r2SCAN run on Cr₄GaAl (space group P4/mmm) (remark: metallic, and in good metals electrons carry most of the heat) finished: bulk-to-shear modulus ratio = 0.98, speed of sound (longitudinal) = 6.31 km/s, speed of sound (transverse waves) = 4.15 km/s, Debye-averaged speed of sound = 4.54 km/s, Debye temperature θD = 569 K, κ_min = 1.4 W m⁻¹ K⁻¹
r²SCAN+rVV10 run on CaIn₂Bi (space group P4/mmm) (remark: metallic, and in good metals electrons carry most of the heat) finished: bulk-to-shear modulus ratio = 2.76, speed of sound (longitudinal) = 2.92 km/s, speed of sound (transverse waves) = 1.45 km/s, Debye-averaged speed of sound = 1.62 km/s, Debye temperature θD = 160 K, κ_min = 0.36 W m⁻¹ K⁻¹
r²SCAN+U run on Ba₃VO₅ (space group I4/mcm) finished: bulk-to-shear modulus ratio = 2.20, speed of sound (longitudinal) = 4.65 km/s, speed of sound (transverse waves) = 2.48 km/s, Debye-averaged speed of sound = 2.77 km/s, Debye temperature θD = 318 K, κ_min = 0.79 W m⁻¹ K⁻¹
r²SCAN+U run on Cu₂NiF₅ (space group Cmcm) (remark: metallic, and in good metals electrons carry most of the heat) finished: bulk-to-shear modulus ratio = 3.89, speed of sound (longitudinal) = 4.75 km/s, speed of sound (transverse waves) = 2.08 km/s, Debye-averaged speed of sound = 2.35 km/s, Debye temperature θD = 299 K, κ_min = 0.90 W m⁻¹ K⁻¹